DFT results

Task: estimate the HSE06 result for Co3Ga2SnGe [C2/c] (moments aligned ferromagnetically).
Answer: computed bandgap 0.0 eV

Q: What does DD-r²SCANH give for ordered Mg0.5Cd0.5S [P3m1] (lattice fixed to that of MgZnS2)?
A: The computed bandgap is 4.2 eV.

Task: estimate the HSE06 result for Au3Ag4Cu2Bi3 [P3m1].
Answer: computed bandgap 0.0 eV

Q: What does rVV10 give for C6H14AgN4O12 [P-1] (under biaxial strain of +2% in the (001) plane)?
A: The computed bandgap is 0.0 eV.

Q: What does HSE06 give for Mg2SnBeSe4 [C2/m]?
A: The computed bandgap is 0.7 eV.

Q: What does PBEsol give for Cu7Sn3 [C2/m] (uniaxial [001] strain of +1.5%)?
A: The computed bandgap is 0.0 eV.

Q: What does r2SCAN give for monoclinic Pt3Si (under biaxial strain of +0.75% in the (001) plane)?
A: The computed bandgap is 0.0 eV.

Task: estimate the r2SCAN result for Sc4AsTe2Se [I4/mmm].
Answer: computed bandgap 0.0 eV